Calculated properties

transition-state theory with Eckart tunneling on ωB97M-V//ωB97X-D3(BJ) run on the gas-phase protolysis SiH2Cl2 + CH3CH2OH → SiHCl2OCH2CH3 + H2 (remark: this method missed its lab check on rates) finished: log10 of the reaction probability per collision (100 °C, high-pressure limit) = -19.8, log10 of the reaction probability per collision (200 °C, high-pressure limit) = -17.0, log10 of the reaction probability per collision (300 °C, high-pressure limit) = -15.0, log10 of the reaction probability per collision (400 °C, high-pressure limit) = -13.6